DFT results

compound, symmetry, method, remark, ΔHf [eV/atom]
BaCu2Pt3, "P6/mmm, no. 191", TM, -, -0.42
Ga3In2P3SeTe2, "Pmm2, no. 25", SCAN, doubtful: it includes the strain energy of another functional's geometry, -0.39
Fr4CuBr3, Cmmm, GGA-PBEsol, -, -1.18
hafnium(IV) sulfide (HfS2), "P2_1/c, no. 14", MACE-MPA-0 (machine-learned potential), -, -1.45
Ag2CuS4Sn, "I-4, no. 82", HSE, -, -0.26
Mg2SiSe4, Fd-3m, DFT-LDA, doubtful: it includes the strain energy of another functional's geometry, -0.79
Cu2O3Sr, "Pmmn, no. 59", MACE-MPA-0 (machine-learned potential), -, -1.46
Mg2Nb2O7, "C2/m, no. 12", GGA-PBEsol, -, -2.79
In3Al2AsN2P2, Cm, r2SCAN+D3(BJ)-ATM, -, -0.40
TiIrCu2, P4/mmm, rMS-RPBEl, -, -0.31
Ag2B, "P6_3/mmc, no. 194", DFT-LDA, -, 0.71
NNbZr2, "P6_3/mmc, no. 194", PET-OMAD-S (machine-learned potential), -, -0.89
MnRhSnTi, "F-43m, no. 216", r²SCAN, -, -0.41
NiRuSr, "Imma, no. 74", GGA-PBEsol, -, 0.18
CrReNi8, P4/m, GGA-PBEsol, -, -0.05
CrAu3, Pm-3m, r²SCAN, -, -0.06
AgGa2W, "P4/mmm, no. 123", GGA-PBEsol, -, 0.17
BaBi2LaNi2, "P-3m1, no. 164", GGA-PBEsol, -, -0.55
AuBaGa2Mg, "Imm2, no. 44", GGA-PBEsol, -, -0.53
Na2PdPtP2S8, Fmmm, GGA-PBEsol, -, -0.59
CdPRb, "P6_3/mmc, no. 194", vdW-DF, -, -0.47
In2Sb4SnZn, "I-42m, no. 121", rSCAN, doubtful: it includes the strain energy of another functional's geometry, -0.17
AgAl5NbTi, "P4/mmm, no. 123", PET-OMat-S (machine-learned potential), -, -0.22
C5CrSi3Ti, "P3m1, no. 156", DFT-LDA, -, 0.06
CrAg3Se4, P-43m, MS2, doubtful: it includes the strain energy of another functional's geometry, -0.10
Cs2SrCl4, I4/mmm, HSE, -, -2.35
AsHfPZr, "P-6m2, no. 187", rVV10, doubtful: it includes the strain energy of another functional's geometry, -1.17
Cd3MgS2Te2, "Fmm2, no. 42", AM05, -, -0.59
Ag3Cd, Pm-3m, MS2, -, -0.07
CoGaPtTi, "I-4m2, no. 119", GGA-PBEsol, -, -0.70
BiInSe4, "P2/c, no. 13", r²SCAN, -, -0.32
Ba2PPd3, "Pmm2, no. 25", GGA-PBEsol, -, -0.69